DFT results

* monoclinic HfO₂ in No. 14, selenium substitutional on oxygen, charge -1, spin 1/2, on the O site with 3 Hf at a mean 2.08 Å, about C1 symmetry, nucleus: O with 4 Hf at 2.13 to 2.27 Å, 2.13 Å from the atom with the most spin: PBEsol on HSE06 geometries Fermi contact hyperfine coupling a_iso of ¹⁷O 1.93 MHz, ¹⁷O anisotropic hfi parameter (A∥ − a)/2 -5.43 MHz, nuclear quadrupole coupling constant of ¹⁷O -0.31 MHz, spin-up minus spin-down electron count in the atom's Voronoi cell 0.068 electrons